Simulation summary

Cd3Hg2Te5 [R3m] | PBEsol+D3(BJ) | cell volume per atom: 33 Å³/atom
AgB [R-3m] | r2SCAN | density of states within about 0.2 eV of the Fermi energy: 0.250 states/eV per atom | intraband plasma frequency ω_p (isotropic average): 7.283 eV | in-plane Drude plasma frequency: 7.761 eV | ħω_p,c: 6.218 eV | orientationally averaged ρλ figure of merit: 9.541 10⁻¹⁶ Ω m² | in-plane ρλ product: 7.871 10⁻¹⁶ Ω m²
Nb8Ni3Ru [C2/m], biaxially strained by -3% in the (001) plane | r2SCAN | unit cell dimension a: 8.218 Å | length of lattice vector b: 7.058 Å | lattice constant c: 6.674 Å | ρ_calc: 9.209 g/cm3 | average distance from each atom to its closest neighbor: 2.626 Å | distance from nickel to the closest atom in its first coordination shell: 2.627 Å
GeZr [Cmcm], biaxially strained by +3% in the (001) plane | PET-OMAD-S (machine-learned potential) | minimum optical phonon frequency ω_min at the Γ point (imaginary modes negative): 90.34 cm-1